DFT results

NiI2 adsorbed on Al/Ni-terminated NiAl(110) by rev-vdW-DF2 -> shortest Ni–Al bond length between adsorbate and surface 2.33 angstrom, shortest Ni(adsorbate)–Ni(surface) bond length 2.61 angstrom, shortest I–Ni bond length between adsorbate and surface 2.65 angstrom, intra-adsorbate Ni–I bond length 2.48 angstrom